Simulation summary

When TiZr3S6Se2 [R-3m] is calculated with vdW-DF2, the bulk modulus is 41 GPa. When β-BBO (BaB2O4) (+2% uniaxial strain along [0001], other dimensions held) is calculated with PET-OMat-S (machine-learned potential), the E_strained − E_unstrained is 0.796 meV atom⁻¹ and the tension-positive uniaxial stress is 0.842 GPa. We ran r2SCAN+rVV10 on Al4GaN4As [#119] and found that its calculated E_gap is 0.0 eV. We ran GGA-PBEsol on Na3NiO2 [P42/mnm] (no spin) and found that its ΔE relative to the ferromagnetic (FM) start is 205.7 meV per Ni atom. We ran r²SCAN on TiPt4Cu [#216] (on the lattice of TiCo4Cu) and found that its bulk modulus is 769 GPa. When YSc2Ga2N5 [I4/mmm] (on the lattice of YSc2In2N5) is calculated with r²SCAN, the average nearest-neighbor distance ⟨d_NN⟩ is 2.189 Å and the mean distance between the gallium site and the 6 closest atoms is 2.328 Å. When Ba4Zn6TlCdSn8 [#121] is calculated with HSE06, the ΔE_f is -0.4 eV atom⁻¹. We ran rev-vdW-DF2 on Ge3Bi2Te6 [#166] and found that its ΔE_f is -0.2 eV atom⁻¹. Experiment gives it a formation enthalpy of -234 kJ/mol.